First-principles data

tetragonal YAuF6 (space group P4/ncc, tetragonal) | r²SCAN+rVV10 | V/N 13.1 A^3/atom
hexagonal ZrVGe (space group P-62m, hexagonal) | DFT (r2SCAN) | V/N 17.3 A^3/atom